HSE gives Cu₆BiSn (space group P6̄m2) a frequency of the lowest Γ-point optical mode (negative values denote imaginary frequencies) of 66.25 cm^-1. GGA-PBEsol gives L10 NiPd a frequency of the lowest Γ-point optical mode (negative values denote imaginary frequencies) of 193.7 cm^-1. MACE-MPA-0 (machine-learned potential) predicts that AgSmS₂ (space group R3̄m) has a frequency of the lowest Γ-point optical mode (negative values denote imaginary frequencies) of 32.39 cm^-1. DFT-LDA gives CrFe₄Rh (space group F4̄3m) (remark: doubtful) a frequency of the lowest Γ-point optical mode (negative values denote imaginary frequencies) of 101.5 cm^-1. GGA-PBEsol predicts that NiPt₅Zn₄ (space group P4/mmm) has a frequency of the lowest Γ-point optical mode (negative values denote imaginary frequencies) of 42.92 cm^-1. SevenNet-l3i5 (machine-learned potential) gives ScPdGa (space group P6₃/mmc) a frequency of the lowest Γ-point optical mode (negative values denote imaginary frequencies) of -25.24 cm^-1. SOGGA gives Cd5BeSe4Te2 (space group P3m1) a frequency of the lowest Γ-point optical mode (negative values denote imaginary frequencies) of 15.95 cm^-1. HSE06+D3(BJ) gives C₃₂H₃₄N₂O₂S₂ (space group P1̄) (external pressure of 4.5 GPa) a frequency of the lowest Γ-point optical mode (negative values denote imaginary frequencies) of 56.58 cm^-1. PET-OMat-S (machine-learned potential) gives ordered In₀.₆Ga₀.₄P₀.₄As₀.₆ (space group R3m) a frequency of the lowest Γ-point optical mode (negative values denote imaginary frequencies) of 33.61 cm^-1. SevenNet-l3i5 (machine-learned potential) gives PdPt₃Al₈ (space group Pm3̄m) a frequency of the lowest Γ-point optical mode (negative values denote imaginary frequencies) of 60.18 cm^-1. GGA-PBEsol predicts that ordered Ba₀.₂₅Sr₀.₂₅Ca₀.₅S₂ (space group P422) has a frequency of the lowest Γ-point optical mode (negative values denote imaginary frequencies) of 68.83 cm^-1. MACE-MPA-0 (machine-learned potential) gives TaTi5Fe4Cu2 (space group I4/mmm) a frequency of the lowest Γ-point optical mode (negative values denote imaginary frequencies) of 86.12 cm^-1. PET-OMAD-S (machine-learned potential) predicts that Sc₂Ni₂O₇ (space group Fd3̄m) has a frequency of the lowest Γ-point optical mode (negative values denote imaginary frequencies) of 137.5 cm^-1. GGA-PBEsol gives Tl₂LiCrH₆ (space group P3̄m1) a frequency of the lowest Γ-point optical mode (negative values denote imaginary frequencies) of 30.25 cm^-1. SevenNet-l3i5 (machine-learned potential) predicts that Cu₃HgTe₄ (space group P4̄3m) has a frequency of the lowest Γ-point optical mode (negative values denote imaginary frequencies) of 40.93 cm^-1. MACE-MPA-0 (machine-learned potential) gives Ge₂ZnS₂Te (space group P3̄m1) a frequency of the lowest Γ-point optical mode (negative values denote imaginary frequencies) of -72.18 cm^-1. PET-OMat-S (machine-learned potential) predicts that Sc₄Ge₂N (space group I4/mmm) has a frequency of the lowest Γ-point optical mode (negative values denote imaginary frequencies) of 116.2 cm^-1. PET-MAD-S 1.6 (machine-learned potential) gives Pb₃ZnS₄ (space group R3̄m) a frequency of the lowest Γ-point optical mode (negative values denote imaginary frequencies) of 19.12 cm^-1. SevenNet-l3i5 (machine-learned potential) predicts that Sc2Ti2CdSb (space group I4mm) has a frequency of the lowest Γ-point optical mode (negative values denote imaginary frequencies) of 64.68 cm^-1. GGA-PBEsol predicts that CdAlAsTe (space group R3m) has a frequency of the lowest Γ-point optical mode (negative values denote imaginary frequencies) of 40.03 cm^-1. rVV10 gives C₂₀H₁₂I₂N₄O₄ (space group Cc) a frequency of the lowest Γ-point optical mode (negative values denote imaginary frequencies) of 20.48 cm^-1. GGA-PBEsol predicts that Ba₂HgSe₂F₂ (space group P4̄m2) has a frequency of the lowest Γ-point optical mode (negative values denote imaginary frequencies) of 46.27 cm^-1. MACE-MPA-0 (machine-learned potential) gives TiFe₂Cd (space group P4/mmm) a frequency of the lowest Γ-point optical mode (negative values denote imaginary frequencies) of 58.91 cm^-1. r²SCAN+D3(BJ) predicts that C₁₀H₁₂O₈ (space group P1̄) has a frequency of the lowest Γ-point optical mode (negative values denote imaginary frequencies) of 47.90 cm^-1.